* Ga2ORuS2 in I4/mmm, #139: r²SCAN+rVV10 D_calc 6.49 g cm⁻³, E_compound − E_competing phases 343 meV per atom, cohesive energy of the solid 4.38 eV/atom, total DOS at the Fermi energy 0.16 per eV per atom
* InSb2Sc in Pc, #7, spin-paired calculation: r²SCAN+rVV10 D_calc 5.70 g cm⁻³, cohesive energy of the solid 3.73 eV/atom, total DOS at the Fermi energy 0.144 per eV per atom
* Bi3NbO5 in P-1, #2: r²SCAN+rVV10 D_calc 8.63 g cm⁻³, E_compound − E_competing phases 54 meV per atom, cohesive energy of the solid 4.95 eV/atom, total DOS at the Fermi energy 0.08 per eV per atom
* H3LaRh in Pm-3m, #221: r²SCAN D_calc 7.48 g cm⁻³, E_compound − E_competing phases 5 meV per atom, cohesive energy of the solid 3.91 eV/atom, total DOS at the Fermi energy 0.31 per eV per atom
* ScIn3O3 in P-3: r²SCAN D_calc 6.25 g cm⁻³, E_compound − E_competing phases 60 meV per atom
* Al3Cu2Ni8Ta2Zn5 in R3m, #160: r²SCAN D_calc 9.13 g cm⁻³, cohesive energy of the solid 4.29 eV/atom, total DOS at the Fermi energy 0.432 per eV per atom
* CoGaSb2 in P212121: r²SCAN+rVV10 D_calc 7.17 g cm⁻³, E_compound − E_competing phases 90 meV per atom, cohesive energy of the solid 3.49 eV/atom
* Te2SO3 in P1: r²SCAN+rVV10 D_calc 4.66 g cm⁻³, E_compound − E_competing phases 57 meV per atom, cohesive energy of the solid 3.62 eV/atom
* CsSbSr in P4/nmm, #129: r²SCAN+rVV10 D_calc 4.02 g cm⁻³, E_compound − E_competing phases -48 meV per atom, cohesive energy of the solid 2.84 eV/atom
* LaN5Sr3W in P-1, #2: r²SCAN D_calc 6.01 g cm⁻³, E_compound − E_competing phases 72 meV per atom, cohesive energy of the solid 5.30 eV/atom
* BeH4Mg in Pnma, #62: r²SCAN D_calc 1.15 g cm⁻³, E_compound − E_competing phases -1 meV per atom, cohesive energy of the solid 2.65 eV/atom
* Sr2Y2CP2 in I4/mmm: r²SCAN D_calc 4.06 g cm⁻³, E_compound − E_competing phases 53 meV per atom, cohesive energy of the solid 4.82 eV/atom, total DOS at the Fermi energy 0.04 per eV per atom